Calculations on Ti2CN (space group R-3m) (+3% uniaxial strain along [1-100]) with PBE yield a mean density of states in a window of roughly ±0.2 eV centred on EF of 0.344 states/eV per atom, a Fermi velocity averaged over the Fermi surface of 5.774 10⁵ m/s, a ΔE vs. the undeformed cell of 11.68 meV/atom and a uniaxial tensile stress (negative in compression) of 12.94 GPa.
Calculations on Mo with WC+SOC yield a mean density of states in a window of roughly ±0.2 eV centred on EF of 0.619 states/eV per atom and a Fermi velocity averaged over the Fermi surface of 8.005 10⁵ m/s.
Calculations on WSi2 (space group P6/mmm) with r2SCAN yield a mean density of states in a window of roughly ±0.2 eV centred on EF of 0.411 states/eV per atom, a Fermi velocity averaged over the Fermi surface of 8.157 10⁵ m/s and a structural energy difference relative to the P6222 form of 664.1 meV/atom.
Calculations on TiVO4 (space group I-4m2) (+2.4% biaxial strain in the (110) plane, other dimensions held) with PBEsol yield a mean density of states in a window of roughly ±0.2 eV centred on EF of 0.556 states/eV per atom, a spin polarization near the Fermi level of 93.69 %, a largest local spin magnetic moment μ_spin of 0.782 μB, a ΔE vs. the undeformed cell of 14.36 meV/atom and a mean biaxial stress (tension positive) of 8.520 GPa.
With SCAN, we obtain for CdSiAs2 (space group R3m) (biaxial ε∥ = +1.2%, (0001) plane) a mean density of states in a window of roughly ±0.2 eV centred on EF of 0.237 states/eV per atom.
With PBE, we obtain for V2In2O3S3 (space group C2) (biaxial ε∥ = +1.6%, (001) plane) a mean density of states in a window of roughly ±0.2 eV centred on EF of 0.418 states/eV per atom, a spin polarization near the Fermi level of 86.73 %, a largest local spin magnetic moment μ_spin of 1.397 μB, a ΔE vs. the undeformed cell of 4.107 meV/atom and a mean biaxial stress (tension positive) of 2.356 GPa.
Calculations on VScSi2 (space group Pmma) (5 GPa) with PW91 yield a mean density of states in a window of roughly ±0.2 eV centred on EF of 0.878 states/eV per atom.
Calculations on CuGaSi (space group P4/nmm) with WC yield a mean density of states in a window of roughly ±0.2 eV centred on EF of 0.294 states/eV per atom.
With AM05, we obtain for nickeline (NiAs) (space group P6_3/mmc) a mean density of states in a window of roughly ±0.2 eV centred on EF of 0.588 states/eV per atom and a Fermi velocity averaged over the Fermi surface of 5.265 10⁵ m/s.
Calculations on ZrTiCN (space group R3m) with r2SCAN yield a mean density of states in a window of roughly ±0.2 eV centred on EF of 0.294 states/eV per atom and a Fermi velocity averaged over the Fermi surface of 6.815 10⁵ m/s.
Calculations on L12 Pt3Mn (space group Pm-3m) with r2SCAN+rVV10 yield a mean density of states in a window of roughly ±0.2 eV centred on EF of 0.702 states/eV per atom, a Fermi velocity averaged over the Fermi surface of 4.801 10⁵ m/s, a spin polarization near the Fermi level of 22.29 %, an isotropic shear modulus μ (Hill approximation) of 101.2 GPa, a Hill Young's modulus EH of 266.1 GPa and a single-crystal elastic constant C11 of 335.1 GPa.
With optB88-vdW, we obtain for Sn2SbAuTe5 (space group P3m1) (on the lattice of Ge2SbAuTe5) a mean density of states in a window of roughly ±0.2 eV centred on EF of 0.444 states/eV per atom.